Calculated properties

YMoN3 (Ama2), under biaxial strain of -1.5% in the (010) plane
functional: r²SCAN
static dielectric constant: 22.6

γ-tellurium dioxide, -3.6% [100] uniaxial strain
functional: PBEsol
static dielectric constant: 20.1
expt.: unstrained TeO2 (P41212): static permittivity 23.4 (single crystal, 298 K)

strontium zinc oxide (SrZnO2) (Pnma)
functional: r²SCAN
static dielectric constant: 13.1

ecandrewsite (zinc metatitanate), under biaxial strain of +1.2% in the (0001) plane
functional: r2SCAN+D3(BJ)-ATM
static dielectric constant: 25.7
expt.: unstrained ZnTiO3 (ilmenite, R-3): static permittivity 19 (ceramic, microwave, 10 GHz)

CsInS2 (C2/c), in the CsGaS2 lattice
functional: PBEsol
static dielectric constant: 8.0

LuMgNO (P4/mmm), under biaxial strain of +1% in the (110) plane
functional: r²SCAN
remark: doubtful
static dielectric constant: 50.8

KRbTl2O2 (Cm), -2.4% biaxial strain in the (010) plane, other dimensions held
functional: PBEsol
static dielectric constant: 10.1

KAgF6 (R-3m), at 1.5 GPa
functional: LDA
static dielectric constant: 5.3

NaYIn2Br6 (R3)
functional: PBEsol
static dielectric constant: 12.4

CsYSeTe (R3m), on the lattice of CsAcSeTe
functional: r²SCAN
static dielectric constant: 19.2

InGaSSe2 (Cc)
functional: PBEsol
static dielectric constant: 8.7

CsBrF2 (P6_3/mmc)
functional: PBEsol
static dielectric constant: 5.9

rubidium hydrosulfide (RbHS) (P2_1/m), under biaxial strain of +0.75% in the (010) plane
functional: r²SCAN
static dielectric constant: 5.9

Sr2OsH6 (Fm-3m)
functional: r2SCAN+D3(BJ)-ATM
static dielectric constant: 9.4

LiAg3TiSe3S (R3m)
functional: PBEsol
static dielectric constant: 12.1

Y2Ag2Se3S (Cm), at 6 GPa
functional: PBEsol
static dielectric constant: 15.0

CaB2HfO6 (R-3c)
functional: r²SCAN
static dielectric constant: 10.4

Y2GeO5 (Cmc21), +1% biaxial strain in the (001) plane
functional: r²SCAN
static dielectric constant: 13.9

ordered Sn0.5Ge2.5N4 (Pm)
functional: PBEsol
static dielectric constant: 11.8

tellurium trioxide (TeO3) (Pnna)
functional: PBEsol
static dielectric constant: 9.7

Zn3MoN4 (Pmn2_1)
functional: r²SCAN
static dielectric constant: 14.0

Hf2N2Se (P6_3/mmc)
functional: r2SCAN+D3(BJ)
static dielectric constant: 20.4

LuAlNb2O8 (Cm)
functional: PBEsol
static dielectric constant: 18.2

AlB4N5 (I-4m2), under biaxial strain of -2.25% in the (001) plane
functional: r²SCAN
static dielectric constant: 8.3